Computed values

surface reaction SiH4(ad) → SiH3(ad) + H(ad) on the Si termination of C54-TiSi2(111) in the presence of 10.3 preadsorbed Cl atoms per nm², surface cell area 1.36 nm²
functional: rev-vdW-DF2
remark: this method missed its lab check on clean surfaces' barriers; the surface itself rearranges; the layer rearranges into a lower form than its reference; an adsorbed state may be short-lived; the layer has a lower arrangement that the search missed; counts from the reactant's rearranged layer; the top may be too high, as its layer is in a higher form than the reactant's; may include a further rebuilding of the surface
activation barrier for the back reaction starting from separately adsorbed products: 0.79 eV

two-atom system of uncharged Ne and Mn in free space, state: lowest found, ratio: interaction energy / unscreened nuclear repulsion energy
functional: scalar-relativistic r2SCAN
remark: not checked against measurements
screening function φ(0.125 Å): 0.420
screening function φ(0.15 Å): 0.365
screening function φ(0.2 Å): 0.277
screening function φ(0.25 Å): 0.216
screening function φ(0.3 Å): 0.174
screening function φ(0.35 Å): 0.143

Si(OH)(NH2)(SiH3)2 + H2O2 reaction yielding Si(OH)(NH2)(SiH3)(OSiH3) + H2O in water, 1 M undissociated species in pure water, implicit solvent only
functional: ωB97M-V/SMD//B3LYP-D4
remark: checked against only a few measurements
ΔrG(25 °C): -539.5 kJ mol⁻¹
reaction electronic energy: -556.1 kJ mol⁻¹

hydrogenated amorphous silicon carbonitride (SiCN:H) with 39% H (modelled as Si36N22C28H54), reaction Si-CH3 + HCl → Si-Cl + CH4 of one molecule with one Si-CH3 bond, at one 1.87 Å bond picked for a low transition state and for a low product, with the attacked Si bonded to 2 N and 2 C, and the leaving C to 3 H and 1 Si at angles of 110°, 111° and 113° to the bond
functional: rev-vdW-DF2 on r2SCAN+rVV10 geometries
remark: the same calculation in r2SCAN+rVV10 missed its lab check on reaction energies; the glass is a bond-switching model
ΔE_rxn (vs. free molecule + empty glass, by-product removed to the gas phase, negative = favourable): -1.27 eV

4-atom Co cluster on bare Ti-terminated TiN(111), putative global minimum, unreacted with the surface
functional: r2SCAN+rVV10
remark: this method missed its lab check; the slab's magnetism may be an artefact
cluster binding energy per atom vs. separated adatoms on the surface (positive = bound): 0.32 eV
adatom detachment energy (one atom, final state an isolated adatom): 0.47 eV
per-atom atomisation energy of the adsorbed cluster into gas-phase atoms, leaving the clean slab: 4.50 eV
splitting energy into 2-atom + 2-atom adsorbed clusters: 0.83 eV

gas-phase ion-pair formation e⁻ + InCl2(SMe) → InCl(SMe)⁺ + Cl⁻ + e⁻
functional: r2SCAN-D4//ωB97X-D3(BJ)
remark: not checked against measurements
thermochemical threshold at 0 K: 7.61 eV

the reaction CH3C(C)C(CH2)CH3* + O* → CH3C(C)C(CH)CH3* + OH* on Ru(0001)
functional: r2SCAN+rVV10//rev-vdW-DF2
remark: the same calculation in rev-vdW-DF2 missed its lab check
transition-state energy relative to the separately adsorbed reactants: 1.53 eV

gas-phase ion-pair formation e⁻ + TiCl3(OiPr) → TiCl3⁻ + OiPr⁺ (rearranged) + e⁻
functional: ωB97M-V//ωB97X-D3(BJ)
remark: not checked against measurements
thermochemical threshold at 0 K: 7.34 eV

gaseous TeHI, name: hydridoiodotellurium
functional: ωB97X-D3(BJ)
tellurium–hydrogen distance: 1.651 Å
tellurium–iodine distance: 2.647 Å
bond angle ∠(H–Te–I): 94 deg

Si(100)-(2×1), with one Br on each dimer atom, etch step (*Si)2SiBr2 + H(g) → (*Si)SiHBr2 + *Si• (H• breaking the Si-Si back bond; once the site has reacted with 1 Br2), 1.18 nm² cell
functional: RPBE//r2SCAN+rVV10
remark: not checked against measurements; includes the strain of a crowded layer; one ligand starts as a bridge to another atom; other bonds change too
energy of the product relative to the separated reactants: -1.92 eV

gas-phase ligand exchange ZnCl2 + SiH3N(CH3)2 → Zn(N(CH3)2)Cl + SiH3Cl
functional: ωB97M-V//ωB97X-D3(BJ)
remark: not checked against measurements
enthalpy of reaction at 298 K: 74.4 kJ mol⁻¹
Gibbs free energy of reaction at 100 °C and 1 bar: 72.0 kJ mol⁻¹
Gibbs free energy of reaction at 200 °C and 1 bar: 71.7 kJ mol⁻¹
Gibbs free energy of reaction at 300 °C and 1 bar: 71.5 kJ mol⁻¹
Gibbs free energy of reaction at 400 °C and 1 bar: 71.4 kJ mol⁻¹

the aqueous equilibrium [Cu(H2O)6]²⁺ + C3H2O4²⁻ ⇌ [Cu(C3H2O4)(H2O)3] + 3 H2O, ligand, in any protonation state: malonate
functional: ωB97M-V/SMD//B3LYP-D4 with 12 explicit outer waters
remark: this method missed its lab check; the method's mean absolute error on like measurements is 1.8 log units
lg K for complex formation at 25 °C: 9.5
standard Gibbs free energy of reaction at 25 °C: -54.1 kJ mol⁻¹

the (10-14) twin boundary in WC-type MoP
functional: DFT (PBEsol)
remark: not checked against measurements; a lower structure may exist
interfacial work of separation: 3.91 J/m^2

gas-phase dissociative electron attachment e⁻ + As(SiMe3)Cl2 → As(SiMe3)Cl + Cl⁻
functional: ωB97M-V//ωB97X-D3(BJ)
remark: not checked against measurements
thermochemical threshold at 0 K: -0.34 eV

a-SiO2 (4.1 OH/nm²), H2O adsorbed on a full inhibitor layer of pivalic acid (bound by tBuCOOH + OH* → C5H9O2* + H2O; 2.8 per nm²), 1.45 nm² supercell
functional: rev-vdW-DF2//r2SCAN+rVV10
remark: r2SCAN+rVV10 missed its lab check on layers' densities and losses; one patch of a glass that a learned potential made; the slab has a lower form
molecular ΔE_ads (negative for binding): -0.46 eV

cyclo[C(CH2CH3)(SiI)CHCHCHCH] ring on the Ru/Si termination of CsCl-type RuSi(110)
functional: rev-vdW-DF2
remark: this method missed its lab check
energy of formation from CH4(g), SiH4(g), HI(g) and H2(g): 4.35 eV

m-phase HfO2 (P21/c) with a titanium content of 6.25% of all cations, Hf30Ti2O64 SQS supercell, one configuration, matched to the polar phase's (001) plane at -1% biaxial strain, own lowest-energy orientation
functional: HSE06 on r2SCAN+rVV10 geometries
remark: not checked against measurements
energy referenced to the polar Pca21 film: -61.0 meV per formula unit

clean (111) surface of platinum, one impact of a neutral 4 eV Xe atom, incident angle 45° (0° = normal), undeflected path 0.88 Å from one Pt and 1.29 Å from a second, both in the top layer, sample at 0 K, depths referenced to the topmost host atom, negative outward
functional: r2SCAN molecular dynamics
remark: one trajectory, not a mean
projectile depth d(t = 149.2 fs): -1.99 Å
projectile depth d(t = 179.2 fs): -2.10 Å
projectile depth d(t = 215.2 fs): -2.49 Å
projectile depth d(t = 251.2 fs): -2.95 Å
projectile depth d(t = 323.2 fs): -3.89 Å
projectile depth d(t = 359.2 fs): -4.35 Å

amorphous Si3N4 with surface densities of 4.3 NH2 and 4.3 NH per nm², reaction [C5H7O2]* + MoO2Br2 → Br* + [C5H7O2]MoO2Br at a full inhibitor layer of acetylacetone (enol) (bound by Hacac + NH2* → C5H7O2* + NH3; 3.4 per nm²), less one molecule per cell,, at a gas pressure of 10 Pa, in a 1.16 nm² simulation cell
functional: transition-state theory on optB88-vdW//r2SCAN+rVV10
remark: not checked against measurements; its edge-sharing tetrahedra may be unusually reactive; one patch of a glass that a learned potential made; the slab has a lower form; with estimated vibrations
log10 of the forward rate constant from the adsorbed state (s⁻¹) at 400 °C: -7.2

amorphous phase of InGaZnO4 (3 K/ps quench), O atom (bonded to 1 In, 2 Ga and 1 Zn; 2.66 Å from the defect) at an O vacancy (charge 0; the missing O was bonded to 1 In, 1 Ga and 1 Zn; nearest metals In at 1.7 Å, Zn at 2.0 Å, Ga at 2.1 Å, Zn at 2.8 Å and Ga at 3.1 Å)
functional: HSE06 on r2SCAN geometries
remark: such values missed their lab check; a learned potential made the glass; it may ionize in a larger cell
¹⁷O quadrupolar coupling constant C_Q: -4.57 MHz

GaF3···N2H4 precursor complex on the gas-phase protolysis pathway to Ga(NH2NH)F2 + HF, singlet spin state
functional: ωB97M-V//ωB97X-D3(BJ)
remark: not checked against measurements
H − H(separated reactants) at 298 K: -160.9 kJ mol⁻¹

amorphous InZnO_x (In/Zn = 1/1), O atom (neighbours Zn at 1.93 Å (which has 5 O), In at 1.99 Å (5 O), In at 2.11 Å (6 O)), quenched structure 3, no defects, broadening of 1 eV, energy axis shifted so the ZnO peak matches experiment
functional: r2SCAN with a full core hole
remark: not checked against measurements; a learned potential made the glass
O K-edge absorption cross section at the 1st of 4 peaks: 0.76 Mb
oxygen K-edge photoabsorption cross section at peak 2 of 4: 0.81 Mb
σ_abs at the 3rd of 4 O K-edge peaks: 0.56 Mb
O K-edge XAS peak cross-section (peak 4 of 4): 0.40 Mb

ScSi in Cmcm, no. 63, antisite scandium on the silicon sublattice (ScSi)
functional: r2SCAN + dilute-defect thermodynamics with r2SCAN vibrations
remark: not checked against measurements
lg cd at thermal equilibrium, 400 °C, stoichiometric material, cd per lattice site: -29.7
log10 ceq (per lattice site) at 400 °C, Sc-rich by 0.2 at.%: -4.2
log10 ceq (per lattice site) at 400 °C, Si-rich by 0.2 at.%: -47.4

clean tungsten (110) surface, SiH2I2 adsorbed on a full inhibitor layer of aniline (bound by aniline → C6H6N* + ½ H2; 2.0 per nm²), at a gas pressure of 10 Pa, in a 1.48 nm² simulation cell
functional: transition-state theory on optB88-vdW//r2SCAN+rVV10
remark: not checked against measurements; with estimated vibrations
log10 of the equilibrium site occupancy (fraction of sites) by the intact molecule at 400 °C, neglecting reactions: 0.0

adsorbate-free Ir(111), N atom (in C9H17N2Zr; bonded to 2 C and Zr, and to Ir of the surface; one of 2 alike) of reacted ZrCp(NMe2)3 (split into C9H17N2Zr (on Ir) and C2H6N (on Ir)), coverage 0.98 × 10¹⁴ cm⁻²
functional: r2SCAN ΔSCF on r2SCAN+rVV10 geometries
remark: not checked against measurements; other products may be lower
N 1s XPS chemical shift vs. N bonded to 2 C and Zr in gas-phase CpZr[N(CH3)2]3 (adsorbate-free surface work function added): 1.27 eV
initial-state part of the N 1s shift (relative to N bonded to 2 C and Zr in gaseous ZrCp(NMe2)3, after adding the adsorbate-free surface's work function): 3.58 eV
final-state (screening) part of the N 1s shift (relative to N bonded to 2 C and Zr in gaseous ZrCp(NMe2)3, after adding the adsorbate-free surface's work function): -2.31 eV

the gas-phase abstraction Ru(C2H5)Cp(CO)2 + NH2 → Ru(CH3CH)Cp(CO)2 + NH3
functional: transition-state theory with Eckart tunneling on ωB97M-V//ωB97X-D3(BJ)
remark: not checked against measurements
log10 P_rxn (per collision, T = 100 °C, high-pressure limit): -5.3
log10 P_rxn (per collision, T = 200 °C, high-pressure limit): -5.1
log10 P_rxn (per collision, T = 300 °C, high-pressure limit): -5.0
log10 P_rxn (per collision, T = 400 °C, high-pressure limit): -4.8

interstitial O at the Σ9 (221)[1-10] symmetric tilt grain boundary in fluorite CoSi2, area per solute atom of 1.27 nm²
functional: r2SCAN meta-GGA
remark: not checked against measurements
change in ideal work of separation per segregant atom, Rice-Wang thermodynamic model, segregant at its most favourable site on either fracture surface (negative if embrittling): -1.39 eV
change in ideal work of separation per area, solute in its most stable free-surface site on either side: -0.18 J/m^2
FS segregation energy of the solute from an interstitial site in bulk CoSi2, minimum-energy site on either fracture surface (negative = bound): -2.57 eV

O vacancy near the amorphous Al2O3/amorphous In3GaZn2O8 interface, 2.1 Å into the amorphous Al2O3 from interface 2, total charge +1, reaction: H in the O vacancy → the vacancy + H on a nearby anion
functional: r2SCAN + harmonic transition-state theory
remark: one path at one site in one model; the products have a lower arrangement; only H's modes are counted, with one too many at the saddle; no tunnelling; not checked against measurements
KIE (kH/kD) of the reverse reaction at 125 °C: 2.0
KIE (kH/kD) of the reverse reaction at 400 °C: 1.4

surface reaction SiICH2CHCH2_ads → CH2CHCH2_ads + SiI_ads on NiSi2(111), Si termination
functional: optB88-vdW//rev-vdW-DF2
remark: not checked against measurements
ΔE of reaction with adsorbates at infinite separation: 0.31 eV

RhAl in Pm-3m, no. 221, shear displacement of 1/2[11-1] across the (112) slip plane
functional: RPBE on r2SCAN geometries
remark: not checked against measurements; the energy rises all the way to the end
unstable stacking energy, atoms relaxed only perpendicular to the fault plane: 1356 mJ/m²

gas-phase dissociation Ge(CH2Ph)Cl3⁺ → Ge(CH2Ph)Cl2 + Cl⁺
functional: ωB97M-V//ωB97X-D3(BJ)
remark: not checked against measurements
D(0 K): 8.24 eV

wurtzite AlN in P63mc, O on N's site, charge -1
functional: r2SCAN meta-GGA
remark: such values missed their lab check, which had only other elements
initial-state Al 2p BE shift vs. pristine bulk (one atom, 5.3 Å from defect center): -0.55 eV